DFT results

TaRhNi4 (space group F-43m), -1.5% biaxial strain in the (001) plane
functional: hybrid DFT (HSE06)
electronic density of states near the Fermi level (within about 0.2 eV): 0.615 states/eV per atom
E(ε) − E(0): 7.276 meV/atom
mean in-plane stress (negative in compression): -6.771 GPa

AlCo$_2$Lu$_2$ (space group Immm)
functional: hybrid DFT (HSE06)
electronic density of states near the Fermi level (within about 0.2 eV): 0.360 states/eV per atom

C$_3$Cr$_2$Ta$_2$ (space group C2/m)
functional: hybrid DFT (HSE06)
electronic density of states near the Fermi level (within about 0.2 eV): 0.255 states/eV per atom

LaPdTe (space group P$\bar{6}$m2)
functional: hybrid DFT (HSE06)
electronic density of states near the Fermi level (within about 0.2 eV): 0.647 states/eV per atom
avg. Fermi velocity v$_F$: 4.038 10⁵ m/s
isotropic shear modulus μ (Hill approximation): 40.49 GPa
Young's modulus (Voigt–Reuss–Hill average): 104.5 GPa
second-order elastic constant C$_{11}$: 159.7 GPa
second-order elastic constant C$_{12}$: 86.82 GPa